Computed values

formula & space group & functional & result \\
\hline
KCuSe & P6_3/mmc, #194 & r2SCAN + SOC & valence spin splitting 0.00 meV; valence spin splitting coefficient α 0.00 eV Å; conduction spin splitting 0.00 meV; conduction spin splitting coefficient α 0.00 eV Å \\
BaSn2Bi & Cm, #8 & r2SCAN+rVV10 & mean Bader basin volume (Ba) 27.9 Å³; mean Bader basin volume (Sn) 33.0 Å³; mean Bader basin volume (Bi) 35.9 Å³ \\
CuMnBr6 & P-1 & DFT-HSE06 & calculated band gap 0.2 eV \\
SrPdIn3 & I4mm, #107 & DFT-r2SCAN & elastic constant (C11) 84.1 GPa; elastic constant (C12) 29.1 GPa; elastic constant (C13) 53.7 GPa; elastic constant (C33) 82.7 GPa; elastic constant (C44) 21.9 GPa; elastic constant (C66) 21.6 GPa \\
CaPtAs & P-6m2, #187 & DFT-r2SCAN & volume 21 Å³/atom \\
Y2NiSb2 & P6_3/mmc, #194 & DFT-r2SCAN & interband ε2 (0.5 eV) 3.7; interband ε2 (0.75 eV) 15; interband ε2 (1 eV) 20; interband ε2 (1.25 eV) 29; interband ε2 (1.5 eV) 12; interband ε2 (2 eV) 16 \\
Ru2Te3Se & Pm & r2SCAN+rVV10 & interband ε2 (0.5 eV) 5.2; interband ε2 (0.75 eV) 8.6; interband ε2 (1 eV) 18; interband ε2 (1.25 eV) 26; interband ε2 (1.5 eV) 26; interband ε2 (2 eV) 18 \\
CsNa2WBr8 & P-1 & r2SCAN+U+rVV10 & energy above hull 111 meV/atom; density 4.01 g/cm³ \\
CsAgCoCl4 & P2_1/m, #11 & r2SCAN+U+rVV10 & mean spins with what they induce (Co) 3 μB \\
LaAgGa5 & P4/mmm, #123 & DFT-r2SCAN & unscreened plasma energy of free electrons 5.71 eV; least unscreened plasma energy over polarisations 4.66 eV; lowest plasmon 13.44 eV; plasmonic quality −ε1/ε2 at 633 nm 0.64; sunlight absorbed by an opaque piece 27 %; daylight through a 10 nm film 17 % \\
PrNi2B2C & I4/mmm, #139 & DFT-r2SCAN & permittivity at 633 nm (ε1) 6.2; permittivity at 633 nm (ε2) 18 \\
CsRbSiSeS2 & C2/m, #12 & r2SCAN + SOC & valence spin splitting 0.00 meV; valence spin splitting coefficient α 0.00 eV Å; conduction spin splitting 0.00 meV; conduction spin splitting coefficient α 0.00 eV Å \\